DFT results

Calculations on the recoil ejection of SiF2 from the surface of α-cristobalite SiO2(101) with 4.9 F per nm², then modified (O replaced by 2 F: 0.6 per nm²) (kick along the outward normal to the group SiF2 as a whole, which has 2 Si-O bonds to the surface and whose Si lies 1.00 Å below the highest atom, 1.63 nm² cell at 0 K) with r2SCAN molecular dynamics (remark: not checked against measurements) yield an outward translational energy of desorbed SiF₂O (estimated, 17.87 eV recoil) of 0.41 eV and an outward translational energy of desorbed SiF₂O (estimated, 18.85 eV recoil) of 1.33 eV.